{"formula": "reaction SiI₂OCH(CH₂N(CH₃)₂)(CH₃)* → dmap* + SiI₂* on Ni/Si-terminated NiSi(010) (axes b < a < c)", "case": "dmap: 1-dimethylamino-2-propoxide", "xc": "rev-vdW-DF2", "remark": "the surface itself rearranges", "stretched O-Si bond length in the TS geometry (bond breaking) [angstrom]": 2.92, "transition-state imaginary-mode wavenumber with immobile slab atoms, sign dropped [cm⁻¹]": 27, "Q_ads^TS (Bader, net) [e]": -0.78, "ΔZPE‡ (forward) [eV]": 0.00}